First-principles data

triclinic SnW2S4Se2 [P1, #1], As_S (site 4 of 4), 1 out of 16; PET-OMat-S (machine-learned potential) (remark: doubtful: it includes the strain energy of another functional's geometry); substitutional energy 1.2 eV
YNi2Al3 [P6/mmm], Ga substituting for Al (site 1 of 2), 1 in 18; hybrid DFT (HSE06) (remark: doubtful: it includes the strain energy of another functional's geometry); substitutional energy 0.1 eV
antiperovskite ZnNi3C, Mg_Zn, 1 out of 8; hybrid DFT (HSE06) (remark: doubtful: it includes the strain energy of another functional's geometry); substitutional energy -0.7 eV
monoclinic iridium nickel silicide (Ir3Ni5Si8) [Cm, #8], Ru_Ir (6-fold site), 1 out of 6; DFT-PBEsol; substitutional energy 0.3 eV
tetragonal indium aluminum arsenide (In5Al2As7) [I-4m2, #119], Cd_In (site 3 of 3), 1 out of 10; DFT (LDA) (remark: doubtful: it includes the strain energy of another functional's geometry); substitutional energy 0.9 eV
cubic MgRbCl3, Cu_Mg, 1 out of 7; DFT (r2SCAN) (remark: doubtful: the run may have ended in a false, metastable or unconverged electronic or spin state); substitutional energy 4.9 eV
keatite (SiO2), B_Si (site 1 of 2), 1 out of 12; PBEsol+D3(BJ) (remark: doubtful: it includes the strain energy of another functional's geometry); substitutional energy 3.7 eV
monoclinic Sn3Pb3SeTe5 [P2/m, #10], Al_Pb (next to 6 Te), 1 out of 6; hybrid DFT (HSE06) (remark: doubtful: it includes the strain energy of another functional's geometry); substitutional energy 0.8 eV
Ca2AgGa6Sn [C222], Ba substituting for Ca, 1 in 6; SOGGA11 (remark: doubtful: it includes the strain energy of another functional's geometry); substitutional energy -0.2 eV
In3Al3P2As4 [P3m1], Ge substituting for P (next to 4 Al), 1 in 6; DFT-PBEsol (remark: doubtful); substitutional energy 1.7 eV
InGa7P2As6 [Cm], Bi substituting for As (site 3 of 6), 1 in 12; r2SCAN+D3(BJ)-ATM+SOC (remark: doubtful: it includes the strain energy of another functional's geometry); substitutional energy 1.4 eV
tetragonal Ba4Mg3 intermetallic [I4/mmm, #139], Sr_Ba (4-fold site), 1 out of 20; SG4 (remark: doubtful: it includes the strain energy of another functional's geometry); substitutional energy 0.0 eV
Ba3Zr2TaO9 [P-3m1], F substituting for O (next to 2 Zr), 1 in 18; hybrid DFT (HSE06) (remark: doubtful: it includes the strain energy of another functional's geometry); substitutional energy 1.1 eV
InGa2AlSb4 [I-42m], Si substituting for Al, 1 in 5; DFT-PBEsol (remark: doubtful); substitutional energy 0.9 eV
tetragonal CaMg2Pd9 intermetallic [P4/mmm, #123], In_Mg, 1 out of 4; PET-OMat-S (machine-learned potential); substitutional energy 0.2 eV
Sc6BSe5 [C2/m], S substituting for Se (site 3 of 3), 1 in 15; hybrid DFT (HSE06); substitutional energy -0.4 eV
CsVN2 [Fd-3m], Ta substituting for V, 1 in 8; hybrid DFT (HSE06); substitutional energy -0.5 eV
monoclinic MoCrY2CSi2 [Cm, #8], vanadium at the Cr position, 1 out of 4; r2SCAN+rVV10 (remark: doubtful: it includes the strain energy of another functional's geometry); substitutional energy -0.7 eV
monoclinic titanium niobium carbide (TiNb2C2) [C2/c, #15], Ag_Ti, 1 out of 6; DFT (r2SCAN); substitutional energy 4.3 eV
D03 GaFe3, Os_Fe (next to 8 Fe), 1 out of 24; DFT-PBEsol; substitutional energy 1.1 eV
Ag5InSn [P4/mmm], Ge substituting for Sn, 1 in 4; PET-OMat-S (machine-learned potential) (remark: doubtful: it relaxed to a cell whose proportions differ from the given one's by over 8%); substitutional energy 0.4 eV
wolframite-type MoZnO4, Sn_Mo, 1 out of 4; TM (remark: doubtful: it includes the strain energy of another functional's geometry); substitutional energy 5.1 eV
SiSe2 [P21/c], Ir substituting for Si (site 2 of 2), 1 in 8; r2SCAN+D3(BJ) (remark: doubtful); substitutional energy 2.6 eV
monoclinic Pt2V2S3Se5 [Cm, #8], Cl_S (site 2 of 3), 1 out of 6; rVV10 (remark: doubtful: it relaxed to a cell whose proportions differ from the given one's by over 8%); substitutional energy 0.0 eV